Task: estimate the HSE03 result for AlBN₂ (R3m).
Answer: theoretical E_g (direct) 4.885 eV

Q: What does DFT-LDA give for ZrMoWN₃ (Cmc2₁)?
A: The electronic density of states near the Fermi level (within about 0.4 eV) is 0.303 states/eV per atom.

Task: estimate the PBE+D3(BJ) result for a neutral Se vacancy (V_Se) (site 1 of 3) in ordered MoSe₁.₅Te₀.₅ (P3m1) (24 atoms per supercell).
Answer: mean outward NN displacement Δr around the defect -0.038 Å and largest atomic shift in the host crystal 0.043 Å

Experiment gives SiO2 (amorphous) an electron affinity of 0.9 eV (300 K, approximate).
Task: estimate the DFT (PBE) result for the (100) face of stishovite (SiO₂) (P4₂/mnm) (film 10.6 angstroms in thickness).
Answer: CBM depth below vacuum 4.03 eV